Crystal, Space group, System, Functional, Result
HfAuAl, P-62m, -, r2SCAN meta-GGA, intensity reflection coefficient at 450 nm 53 %; intensity reflection coefficient at 550 nm 51 %; intensity reflection coefficient at 633 nm 52 %; intensity reflection coefficient at 650 nm 52 %
tetragonal CoFe₆V, "P4/mmm, no. 123", -, r2SCAN with spin–orbit coupling, magnetic polarization J (spin only) 1.86 T
orthorhombic GdBe₂B₅O₁₁, "Pna2₁, no. 33", -, r2SCAN meta-GGA, total magnetic moment per atom 0.4 μB per atom
monoclinic BiBaSe₃, "C2/m, no. 12", -, r2SCAN+rVV10, Ba 5p PDOS per atom integrated over occupied states 6.0; occupied Ba 5p band center relative to the valence band maximum -12.70 eV; Bi 6s PDOS per atom integrated over occupied states 1.9; occupied Bi 6s band center relative to the valence band maximum -10.28 eV; Bi 6p PDOS per atom integrated over occupied states 2.3; Se 4p PDOS per atom integrated over occupied states 4.8
Ba2GdNpO6, Fm-3m, 155Gd Mössbauer spectrum, r2SCAN meta-GGA, Gd isomer shift relative to the SmPd₃ source 0.42 mm/s; nuclear quadrupole coupling constant of gadolinium 0.93 mm/s; electric field gradient Vzz at Gd 2.11 ×10²¹ V/m²; ηQ(Gd) 0.00
Rb2FeSnCl6, Immm, -, r2SCAN+U+rVV10, volume 28 Å³/atom
orthorhombic AuAg₅Sc₆, "Cmmm, no. 65", -, r2SCAN meta-GGA, "absorption cross section per particle volume (C_abs/V) for a small sphere immersed in water, 400 to 700 nm 27 μm²/μm³; absorption cross section per particle volume (C_abs/V) for a small sphere immersed in water, 700 to 1350 nm 10 μm²/μm³"
Ca2CoPdN, P4/mmm, -, r2SCAN meta-GGA, interband ε2 at 0.5 eV 34; interband ε2 at 0.75 eV 54; interband ε2 at 1 eV 26; interband ε2 at 1.25 eV 16; interband ε2 at 1.5 eV 14; interband ε2 at 2 eV 14
tetragonal Mg₃Ca₂Sr, "P4/mmm, no. 123", -, r2SCAN meta-GGA, "absorption cross section per particle volume (C_abs/V) for a small sphere immersed in water, 400 to 700 nm 35 μm²/μm³; absorption cross section per particle volume (C_abs/V) for a small sphere immersed in water, 700 to 1350 nm 8.5 μm²/μm³"
orthorhombic V₂MgO₄, "Pbcm, no. 57", -, r2SCAN+U shifted to the HSE06 gap, "calculated energy difference ΔE (absorption onset minus band gap) 0.11 eV; E_onset (direct absorption, α = 10/μm) 2.88 eV; 589 nm absorption coefficient due to k-conserving transitions 0.00 per μm; ideal solar cell efficiency for a 0.5 μm thick absorber with direct absorption only 6.9 %"
tetragonal InScY, "I4mm, no. 107", -, r2SCAN meta-GGA, enthalpy of formation -0.4 eV per atom
tetragonal In₂Pt₂Ba, "I4/mmm, no. 139", -, r2SCAN meta-GGA, λ at the reflectance dip 520 nm; reflectance R(λ_dip) 42 %